r2SCAN predicts that Co2VGa in Fm-3m has a mean phonon frequency (Co) of 206 cm-1, a mean phonon frequency (V) of 242 cm-1 and a mean phonon frequency (Ga) of 201 cm-1. r2SCAN gives CuHgSeCl in Pbam a mean phonon frequency (Cu) of 117 cm-1, a mean phonon frequency (Hg) of 68 cm-1, a mean phonon frequency (Se) of 168 cm-1 and a mean phonon frequency (Cl) of 136 cm-1. r2SCAN predicts that HfZrTiPd4As4 in Pm has a mean phonon frequency (Hf) of 108 cm-1, a mean phonon frequency (Zr) of 165 cm-1, a mean phonon frequency (Ti) of 205 cm-1, a mean phonon frequency (Pd) of 128 cm-1 and a mean phonon frequency (As) of 181 cm-1. r2SCAN gives monoclinic Sr3Be2O5 in P2_1/c a mean phonon frequency (Sr) of 143 cm-1, a mean phonon frequency (Be) of 719 cm-1 and a mean phonon frequency (O) of 394 cm-1. r2SCAN+rVV10 gives Ba2Se3 in C2/m a mean phonon frequency (Ba) of 83 cm-1 and a mean phonon frequency (Se) of 110 cm-1. r2SCAN predicts that trigonal ordered Ba0.5Sr0.5V2N4 in P-31m has a mean phonon frequency (Ba) of 93 cm-1, a mean phonon frequency (Sr) of 116 cm-1, a mean phonon frequency (V) of 373 cm-1 and a mean phonon frequency (N) of 486 cm-1. r2SCAN predicts that rhombohedral K2Zr(BO3)2 in R-3m has a mean phonon frequency (K) of 142 cm-1, a mean phonon frequency (Zr) of 230 cm-1, a mean phonon frequency (B) of 893 cm-1 and a mean phonon frequency (O) of 472 cm-1. r2SCAN predicts that LiGdSe2 in R-3m has a mean phonon frequency (Li) of 174 cm-1, a mean phonon frequency (Gd) of 104 cm-1 and a mean phonon frequency (Se) of 131 cm-1. r2SCAN+U predicts that rhombohedral Sr3Ni2O6 in R-3c has a mean phonon frequency (Sr) of 154 cm-1, a mean phonon frequency (Ni) of 268 cm-1 and a mean phonon frequency (O) of 403 cm-1. r2SCAN+U gives orthorhombic MgMnSnO4 in Imma a mean phonon frequency (Mg) of 319 cm-1, a mean phonon frequency (Mn) of 202 cm-1, a mean phonon frequency (Sn) of 208 cm-1 and a mean phonon frequency (O) of 434 cm-1. r2SCAN+U predicts that delafossite CuFeO2 in R-3m has a mean phonon frequency (Cu) of 158 cm-1, a mean phonon frequency (Fe) of 237 cm-1 and a mean phonon frequency (O) of 457 cm-1. r2SCAN gives K2ZnF4 in I4/mmm a mean phonon frequency (K) of 131 cm-1, a mean phonon frequency (Zn) of 202 cm-1 and a mean phonon frequency (F) of 237 cm-1. r2SCAN predicts that monoclinic KPrPdO3 in C2/m has a mean phonon frequency (K) of 136 cm-1, a mean phonon frequency (Pr) of 138 cm-1, a mean phonon frequency (Pd) of 192 cm-1 and a mean phonon frequency (O) of 376 cm-1. r2SCAN+U gives orthorhombic TbMnO3 in Pnma a mean phonon frequency (Tb) of 134 cm-1, a mean phonon frequency (Mn) of 290 cm-1 and a mean phonon frequency (O) of 416 cm-1. r2SCAN gives trigonal MgRuIrO6 in P-31c a mean phonon frequency (Mg) of 355 cm-1, a mean phonon frequency (Ru) of 237 cm-1, a mean phonon frequency (Ir) of 192 cm-1 and a mean phonon frequency (O) of 456 cm-1. r2SCAN gives Sr3O2(SO4) in Cmc21 a mean phonon frequency (Sr) of 140 cm-1, a mean phonon frequency (S) of 664 cm-1 and a mean phonon frequency (O) of 439 cm-1. r2SCAN+rVV10 gives monoclinic MnH2C6O4S in C2/c a mean phonon frequency (Mn) of 193 cm-1, a mean phonon frequency (H) of 1606 cm-1, a mean phonon frequency (C) of 885 cm-1, a mean phonon frequency (O) of 506 cm-1 and a mean phonon frequency (S) of 313 cm-1. r2SCAN+rVV10 gives triclinic Ag(AsF6)2 in P-1 a mean phonon frequency (Ag) of 141 cm-1, a mean phonon frequency (As) of 338 cm-1 and a mean phonon frequency (F) of 352 cm-1. r2SCAN+rVV10 gives orthorhombic C2H6KN4O4P in Fdd2 a mean phonon frequency (K) of 108 cm-1, a mean phonon frequency (C) of 1000 cm-1, a mean phonon frequency (P) of 612 cm-1, a mean phonon frequency (O) of 489 cm-1, a mean phonon frequency (N) of 693 cm-1 and a mean phonon frequency (H) of 1734 cm-1. r2SCAN+rVV10 gives monoclinic Sc2Te3 in C2/m a mean phonon frequency of 133 cm-1, a Debye temperature of the mean phonon frequency of 256 K, a widest phonon gap of 9 cm-1, a zero point energy of 24.8 meV/atom and an isochoric specific heat at 298 K of 0.253 J/(g K). r2SCAN predicts that H-LaBO3 has a mean phonon frequency (La) of 132 cm-1, a mean phonon frequency (B) of 907 cm-1 and a mean phonon frequency (O) of 456 cm-1. r2SCAN predicts that rhombohedral Li3Sc3ZrSe8 in R-3m has a mean phonon frequency (Li) of 194 cm-1, a mean phonon frequency (Sc) of 196 cm-1, a mean phonon frequency (Zr) of 144 cm-1 and a mean phonon frequency (Se) of 139 cm-1. r2SCAN predicts that cubic Rb2GeF6 has a mean phonon frequency (Rb) of 78 cm-1, a mean phonon frequency (Ge) of 309 cm-1 and a mean phonon frequency (F) of 309 cm-1. r2SCAN predicts that SrAl2S4 in Fddd has a mean phonon frequency (Sr) of 102 cm-1, a mean phonon frequency (Al) of 334 cm-1 and a mean phonon frequency (S) of 248 cm-1. r2SCAN gives monoclinic FrK4F5 in C2/m a mean phonon frequency (Fr) of 54 cm-1, a mean phonon frequency (K) of 130 cm-1 and a mean phonon frequency (F) of 176 cm-1. r2SCAN predicts that monoclinic AlTaO4 in C2/m has a mean phonon frequency (Al) of 413 cm-1, a mean phonon frequency (Ta) of 201 cm-1 and a mean phonon frequency (O) of 495 cm-1. r2SCAN gives tetragonal BaScS2F in P4/mmm a mean phonon frequency (Ba) of 77 cm-1, a mean phonon frequency (Sc) of 237 cm-1, a mean phonon frequency (S) of 213 cm-1 and a mean phonon frequency (F) of 242 cm-1. r2SCAN+U gives tetragonal MnHfSnO6 in P4_2nm a mean phonon frequency (Mn) of 336 cm-1, a mean phonon frequency (Hf) of 152 cm-1, a mean phonon frequency (Sn) of 209 cm-1 and a mean phonon frequency (O) of 463 cm-1. r2SCAN+U predicts that triclinic Nd2Co(SO4)2(TeO3)2 in P-1 has a mean phonon frequency (Nd) of 138 cm-1, a mean phonon frequency (Co) of 213 cm-1, a mean phonon frequency (Te) of 184 cm-1, a mean phonon frequency (S) of 683 cm-1 and a mean phonon frequency (O) of 470 cm-1. r2SCAN gives monoclinic Ba3PdAl10O20 in C2/m a mean phonon frequency (Ba) of 99 cm-1, a mean phonon frequency (Pd) of 290 cm-1, a mean phonon frequency (Al) of 465 cm-1 and a mean phonon frequency (O) of 485 cm-1. r2SCAN gives Ca2BiHfO6 in R3 a mean phonon frequency of 291 cm-1, a Debye temperature of the mean phonon frequency of 558 K, a widest phonon gap of 51 cm-1, a zero point energy of 54.1 meV/atom and an isochoric specific heat at 298 K of 0.368 J/(g K). r2SCAN gives cuprite (Cu2O) a mean phonon frequency (Cu) of 145 cm-1 and a mean phonon frequency (O) of 524 cm-1.